Calculated properties

Co1 Ta1 Te2 in #14, two-dimensional (2D) nanosheet, 1 layer thick by rVV10 => WF 4.50 eV
Pt1 Rh1(110) in #141, 9.5 Å thick film by vdW-DF-cx => WF 5.15 eV
Ir1 Sc1 Ti1(001) in #62, 7.7 Å thick film by HSE06 => WF 3.15 eV
Ag7Cu in P4/mmm, (110) surface, 8.1 Å film by HSE06 => WF 3.92 eV
Cr1 N1 Ti1(100) in #129, 4.4 Å thick film by MS1 (remark: doubtful) => WF 3.59 eV
Au6 Cu5(001) in #71, 11.8 Å thick film by r2SCAN => WF 4.90 eV
Sc3 Se1 Si1, slab cut parallel to the (100) plane, slab thickness of about 15 Å, surface indexed in the ordered cell by MS0 => WF 2.93 eV
Sc3Se2S in Immm, (001) surface, 17.1 Å film by MS-B86bl => WF 2.87 eV
Mg1 Sr2 Zn1(110) in #123, 8.2 Å thick film by rev-vdW-DF2 => WF 2.75 eV
K1 Ni2 P2 Sb2(100) in #71, 6.3 Å thick film by LDA => WF 4.09 eV
Au3 Sc1(100) in #59, 7.2 Å thick film by HSE06 (remark: doubtful) => WF 4.40 eV
Ca1 In1 N1, slab cut parallel to the (100) plane, slab thickness of about 11 Å, surface indexed in the ordered cell by SCAN+rVV10 => WF 3.18 eV
Sn1 V8(101) in #139, 11.5 Å thick film by LDA => WF 3.49 eV
Ti3WAl2C2 in P3m1, (11-20) surface, 4.5 Å film by r2SCAN => WF 3.79 eV
Ca3Ni4In4, (001) film, about 8 Å thick (on the ordered crystal's own axes), with Tl for the outermost In by r2SCAN => WF 4.07 eV
ThPtIn in P-62m, (10-10) surface, 6.5 Å film by r2SCAN => WF 3.11 eV